- trigonal FeRuSrO6 (P312, trigonal): PET-OMat-S (machine-learned potential) bulk modulus 88 GPa
- tetragonal SnCuAg2Te4 (I-42m, tetragonal): MACE-MPA-0 (machine-learned potential) bulk modulus 38 GPa
- orthorhombic Pt2B (Fddd, orthorhombic): DFT-PBEsol bulk modulus 259 GPa
- orthorhombic Co2MgP2 (Fmmm, orthorhombic): DFT (r2SCAN) bulk modulus 167 GPa
- rhombohedral Sn4NiCo (R-3m, rhombohedral): DFT-PBEsol bulk modulus 102 GPa
- orthorhombic Sc3As2S (Immm, orthorhombic): PET-MAD-S 1.6 (machine-learned potential) bulk modulus 85 GPa
- tetragonal Ir2Y5Sb (I4/mcm, tetragonal): PET-OMat-S (machine-learned potential) bulk modulus 62 GPa
- hexagonal AlSc4N3 (P63/mmc, hexagonal): hybrid DFT (HSE06) bulk modulus 148 GPa